Calculated properties

Q: What does SevenNet-l3i5 (machine-learned potential) give for trigonal TaSiC2 (space group P3m1, no. 156)?
A: The C44 is 50.26 GPa.

Task: estimate the PET-OMAD-S+D3(BJ) (machine-learned potential) result for tetragonal Sn2RbCsCl6 (space group P4/mmm, no. 123).
Answer: C44 4.55 GPa

Q: What does MACE-MPA-0 (machine-learned potential) give for trigonal CoFeO2 (space group P3m1, no. 156)?
A: The C44 is 38.96 GPa, the Poisson's ratio νH in the Hill approximation is 0.368, the aggregate compressional wave velocity VP is 6.468 km s⁻¹, the S-wave velocity of the polycrystalline material is 2.958 km s⁻¹ and the Debye temperature (elastic) is 451.3 K.

Task: estimate the PET-MAD-S 1.6+D3(BJ) (machine-learned potential) result for rhombohedral AlGa3TlN5 (space group R3m, no. 160).
Answer: C44 70.63 GPa, Poisson's ratio νH in the Hill approximation 0.283, aggregate compressional wave velocity VP 6.495 km s⁻¹, S-wave velocity of the polycrystalline material 3.574 km s⁻¹ and Debye temperature (elastic) 516.0 K

Task: estimate the MACE-MPA-0 (machine-learned potential) result for rhombohedral TiCr3Si4 (space group R3, no. 146).
Answer: C44 85.63 GPa

Q: What does MACE-MPA-0 (machine-learned potential) give for Hf3CN2 (space group P-3m1)?
A: The C44 is 170.2 GPa, the Poisson's ratio νH in the Hill approximation is 0.249, the aggregate compressional wave velocity VP is 6.047 km s⁻¹, the S-wave velocity of the polycrystalline material is 3.494 km s⁻¹ and the Debye temperature (elastic) is 506.2 K.

Task: estimate the SevenNet-0+D3(BJ) (machine-learned potential) result for CdI2-type MgI2 (space group P-3m1, no. 164).
Answer: C44 3.92 GPa and Poisson's ratio νH in the Hill approximation 0.291

Experiment gives S (amorphous, glassy) a Poisson's ratio of 0.379 (273 K).
Q: What does PET-MAD-S 1.6 (machine-learned potential) give for trigonal S (space group P3221, no. 154) (remark: doubtful: it relaxed to a cell whose proportions differ from the given one's by over 8%)?
A: The C44 is 3.97 GPa and the Poisson's ratio νH in the Hill approximation is 0.300.

Q: What does rigid-ion Morse (force field) give for ZnGeO3 ilmenite?
A: The C44 is 57.18 GPa.

Task: estimate the DFT (PBE) result for rhombohedral Hg2Cd3S3Se2 (space group R3m, no. 160).
Answer: C44 13.47 GPa, Poisson's ratio νH in the Hill approximation 0.355, aggregate compressional wave velocity VP 3.414 km s⁻¹, S-wave velocity of the polycrystalline material 1.619 km s⁻¹ and Debye temperature (elastic) 178.9 K

Task: estimate the PET-MAD-S 1.6 (machine-learned potential) result for tetragonal CuNaBr2 (space group P4/mmm, no. 123).
Answer: C44 12.05 GPa

Task: estimate the Stillinger-Weber (force field) result for trigonal Hg4SSe2Te (space group P3m1, no. 156).
Answer: C44 16.55 GPa, Poisson's ratio νH in the Hill approximation 0.348, aggregate compressional wave velocity VP 3.014 km s⁻¹, S-wave velocity of the polycrystalline material 1.456 km s⁻¹ and Debye temperature (elastic) 159.4 K

Q: What does bond-order (force field) give for rhombohedral ordered CdSe0.2Te0.8 (space group R3m, no. 160)?
A: The C44 is 15.43 GPa.

Task: estimate the DFT (PBEsol) result for trigonal InBNAs (space group P3m1, no. 156).
Answer: C44 40.12 GPa, Poisson's ratio νH in the Hill approximation 0.272, aggregate compressional wave velocity VP 5.871 km s⁻¹, S-wave velocity of the polycrystalline material 3.286 km s⁻¹ and Debye temperature (elastic) 443.6 K

Task: estimate the MACE-MPA-0 (machine-learned potential) result for tetragonal SnFe2SrO6 (space group P4/mmm, no. 123).
Answer: C44 73.07 GPa

Task: estimate the DFT (PBEsol) result for HgZnSe2 (space group P3m1) (remark: doubtful).
Answer: C44 16.82 GPa, Poisson's ratio νH in the Hill approximation 0.350, aggregate compressional wave velocity VP 3.419 km s⁻¹, S-wave velocity of the polycrystalline material 1.642 km s⁻¹ and Debye temperature (elastic) 186.5 K